Computed values

Crystal, Symmetry, System, Method, Remark, Result
TiPd2Cu, "I4/mmm, No. 139", -, PET-OMat-S (machine-learned potential), -, wavenumber of the lowest-lying optical phonon at the Brillouin zone centre (negative if imaginary) 121.5 cm^-1
VRuCoSi3, "R3m, No. 160", "+2% biaxial strain parallel to (0001), zero out-of-plane strain", r2SCAN+rVV10, -, DOS near E_F (about ±0.2 eV) 0.690 states/eV per atom; ΔE vs. the undeformed cell 14.80 meV/atom; avg. in-plane stress (+ = tension) 7.909 GPa
In5GaAlAsSb6, "Cm, No. 8", -, PBEsol, -, aggregate compressional wave velocity V_P 3.760 km/s; polycrystalline shear wave velocity 2.065 km/s; θ_D from the mean sound velocity 216.3 K
WRu2Si, "P4/mmm, No. 123", -, PBEsol, without LO-TO splitting, highest Γ-point phonon frequency 356 cm^-1
OsIr3, "Cmmm, No. 65", -, PBEsol, -, electrical resistivity at 300 K 6.6 μΩ cm
VPd, "P4/mmm, No. 123", -, HISS+SOC, -, bulk modulus B_0 197 GPa
Sr2PtCoSi2, "P-4m2, No. 115", -, HSE06, doubtful: it includes the strain energy of another functional's geometry, heat of formation -0.56 eV per atom
WRh2Cu, "Fmmm, No. 69", -, vdW-DF3-opt1, -, average volume per atom 13.6 Å3/atom
Ta7In, "Fm-3m, No. 225", -, MS-B86bl, -, heat of formation 0.19 eV per atom
Cs3Ag2Cl2Br3, "I4/mmm, No. 139", -, rMS-RPBEl, -, heat of formation -1.24 eV per atom
Bi2ScAlO6, "R-3, No. 148", -, LDA, doubtful: it includes the strain energy of another functional's geometry, heat of formation -2.41 eV per atom
Bi3SbO8, "P-1, No. 2", -, r²SCAN, -, electron effective mass m* 0.94 m₀